DFT results

Calculations on AlInS₃ [C2/m] with HSE06+D3(BJ) (remark: doubtful) yield a hole effective mass m_h* harmonically averaged over directions of 1.380 mₑ.
Calculations on GeP₄PbZn₂ [I4̄] with LDA yield a hole effective mass m_h* harmonically averaged over directions of 0.130 mₑ, a shear modulus (VRH average) of 46.30 GPa, a VRH-averaged elastic modulus E of 116.2 GPa, a maximum phonon frequency at Γ (simulation cell) of 371.1 1/cm, a ZnGeP₂–ZnPbP₂ mixing energy (I4̄2d endmembers as reference) of 9.143 meV per atom and a Poisson's ratio (Voigt–Reuss–Hill average) of 0.255.
Calculations on Mg2Hg2ZnS5 [R3m] with LDA yield a hole effective mass m_h* harmonically averaged over directions of 0.238 mₑ.
With PBEsol, we obtain for AuH₃Sr [R3m] a hole effective mass m_h* harmonically averaged over directions of 0.798 mₑ.